SnSi₅GeC₅ (Cm) by GGA-PBEsol → energy of mixing from SnSi5Ge6 and SnSi5C6 in the Cm structure 225.7 meV/atom
GeSi₅ (I4̄m2), B substitutional on Si (site 1 of 3), 1/25 substitution by GGA-PBEsol (remark: doubtful: the k-points may have missed a band edge, or a crossing of bands) → calculated widest gap near the Fermi level 0.363 eV
HfZr₂TiN₄ (P2/m) by GGA-PBEsol → bulk modulus 274 GPa
SiGe (P3m1), neutral Si-on-Ge antisite (next to 3 Ge and 1 Si), 32-atom cell by GFN1-xTB (tight binding) → calculated widest gap near the Fermi level 0.250 eV, calculated gap between filled and empty levels 0.250 eV; vs expt.: Si0.5Ge0.5 (alloy, amorphous): optical gap = 1.45 eV (film, hydrogenated a-Si,Ge:H, about 50 at.% Ge, glow discharge, Tauc plot)
CsPbIClBr (Pmmm) by SevenNet-0 (machine-learned potential) → volume 44.5 Å³ per atom
BaSnPCl, nanosheet by HSE06 (remark: doubtful) → ionization energy 5.20 eV
(001) Zr₂N surface (P4₂/mnm), 8.2-Å-thick slab by PET-MAD-S 1.6 (machine-learned potential) → surface energy 2.35 J/m²
Ga₅AlSb₆ (P3m1), Sn substitutional on Sb (site 6 of 6), 1/18 substitution by r²SCAN → lattice constant a 4.344 Å, lattice constant c 21.24 Å, mean distance from the doped site to its 4 nearest neighbours 2.619 Å, change in volume per atom -0.045 %